{"formula": "one Pd atom on a free-standing graphene membrane with a H-terminated nanopore made by removing one six-membered ring, with 6 rim atoms bearing one H each", "xc": "rev-vdW-DF2 on r2SCAN+rVV10 geometries", "remark": "the same calculation in r2SCAN+rVV10 missed its lab check", "adsorption energy at the most stable site, relative to the isolated atom (positive = bound) [eV]": 1.53, "relative energy of the permeation transition state (reference: isolated atom) [eV]": -0.72, "energy relative to an adatom on the pristine sheet at its deepest site [eV]": -0.23, "ΔETS for passing through the sheet (ref. adatom on pristine sheet) [eV]": 0.58}
{"formula": "one Ti atom on free-standing pristine monolayer 1H-MoS2, at 4% biaxial tension", "xc": "HSE06+rVV10 on r2SCAN+rVV10 geometries", "remark": "the same calculation in r2SCAN+rVV10 missed its lab check; may not be converged", "adsorption energy at the most stable site, relative to the isolated atom (positive = bound) [eV]": 3.13, "relative energy of the permeation transition state (reference: isolated atom) [eV]": -2.37}
{"formula": "individual Au atom on a substrate-free, vacancy-free h-BN single layer", "xc": "HSE06+rVV10 on r2SCAN+rVV10 geometries", "remark": "the same calculation in r2SCAN+rVV10 missed its lab check", "adsorption energy at the most stable site, relative to the isolated atom (positive = bound) [eV]": 0.32, "relative energy of the permeation transition state (reference: isolated atom) [eV]": 8.26}
{"formula": "one N atom on free-standing graphene with a six-atom hole (one ring) whose 6 rim atoms are replaced by N", "xc": "RPBE-D3(0) on r2SCAN+rVV10 geometries", "remark": "barely checked against measurements", "adsorption energy at the most favorable site (isolated-atom reference, positive if exothermic) [eV]": 2.08, "energy relative to ½ N2 (at its deepest site) [eV]": 2.95, "energy relative to an adatom on the pristine sheet (at its deepest site) [eV]": -1.43}
{"formula": "Cu (copper)", "sg": "#225", "case": "pair of carbon interstitials, 108-site supercell, 1.34 Å apart, sharing 3 host neighbours, one C beside 4 Cu, one C beside 6 Cu", "xc": "DFT-r2SCAN", "remark": "not checked against measurements", "E_bind (> 0 attractive, < 0 repulsive) [eV]": -0.197}
{"formula": "Ru single atom on freestanding graphene with a V6 hole (one C6 ring removed) edged by 6 substitutional N atoms", "xc": "r2SCAN+rVV10", "remark": "this method missed its lab check", "adsorption energy at the most stable site, relative to the isolated atom (positive = bound) [eV]": 4.69, "formation energy at the most stable site, referenced to bulk Ru [eV]": 1.98, "energy relative to an adatom on the pristine sheet at its deepest site [eV]": -3.25}
{"formula": "one Ca atom on a perfect, vacancy-free 1T-PtS2 ML sheet (freestanding)", "xc": "HSE06+rVV10 on r2SCAN+rVV10 geometries", "remark": "the same calculation in r2SCAN+rVV10 missed its lab check", "adsorption energy at the most stable site, relative to the isolated atom (positive = bound) [eV]": 3.07, "relative energy of the permeation transition state (reference: isolated atom) [eV]": 0.39}
{"formula": "single Hf atom on unsupported graphene with a 5-7-7-5 Stone-Wales defect", "xc": "HSE06+rVV10 on r2SCAN+rVV10 geometries", "remark": "the same calculation in r2SCAN+rVV10 missed its lab check", "adsorption energy at the most stable site, relative to the isolated atom (positive = bound) [eV]": 3.76, "relative energy of the permeation transition state (reference: isolated atom) [eV]": 0.00, "energy relative to an adatom on the pristine sheet at its deepest site [eV]": -2.13, "ΔETS for passing through the sheet (ref. adatom on pristine sheet) [eV]": 1.62}
{"formula": "one Re atom on free-standing pristine hexagonal bilayer SiO2", "xc": "HSE06+rVV10 on r2SCAN+rVV10 geometries", "remark": "the same calculation in r2SCAN+rVV10 missed its lab check; a second code binds it more weakly", "adsorption energy at the most stable site, relative to the isolated atom (positive = bound) [eV]": 0.18, "relative energy of the permeation transition state (reference: isolated atom) [eV]": 1.28}
{"formula": "one Cu atom on free-standing monolayer 1T-HfSe2 with one Se vacancy in the upper face", "xc": "r2SCAN+rVV10", "remark": "this method missed its lab check", "adsorption energy at the most stable site, relative to the isolated atom (positive = bound) [eV]": 3.71, "relative energy of the permeation transition state (reference: isolated atom) [eV]": -2.72, "formation energy at the most stable site, referenced to bulk Cu [eV]": 0.43, "saddle-point energy for Cu permeation through the sheet, relative to bulk Cu [eV]": 1.41, "energy relative to an adatom on the pristine sheet at its deepest site [eV]": -0.84, "ΔETS for passing through the sheet (ref. adatom on pristine sheet) [eV]": 0.15}
{"formula": "one Li atom on a perfect, vacancy-free 1T-ZrS2 ML sheet (freestanding)", "xc": "rev-vdW-DF2 on r2SCAN+rVV10 geometries", "remark": "the same calculation in r2SCAN+rVV10 missed its lab check", "adsorption energy at the most stable site, relative to the isolated atom (positive = bound) [eV]": 3.03}
{"formula": "one Ag atom on a perfect, vacancy-free 1T-ZrS2 ML sheet (freestanding)", "xc": "RPBE on r2SCAN+rVV10 geometries", "remark": "the same calculation in r2SCAN+rVV10 missed its lab check", "adsorption energy at the most stable site, relative to the isolated atom (positive = bound) [eV]": 0.87}